RPBE on r2SCAN geometries run on bare m-HfO2(-111) surface, one impact of a neutral 25 eV Cl atom, incident along the normal, aimed at a point 0.1 Å from the highest Hf atom, on a line that passes 1.69 Å from O at the top and 0.10 Å from Hf 0.9 Å below the top, slab at 0 K (remark: not checked against measurements; one trajectory, not a mean; too near zero to tell its sign) finished: post-impact energy of the relaxed slab and all species leaving it, kinetic energy excluded, with respect to the original slab and the isolated projectile = -0.05 eV
r2SCAN+rVV10 on r2SCAN geometries run on bare Si(100) p(2x2) slab with tilted dimers, one impact of a neutral 5 eV F atom, incident along the normal, on a line that passes 1.79 Å from Si at the top and 0.84 Å from Si 1.4 Å below the top, slab at 0 K (remark: not checked against measurements; one trajectory, not a mean) finished: lasting energy change (of the relaxed slab holding the F and whatever left it, at rest, over the untouched slab and the free projectile) = -0.97 eV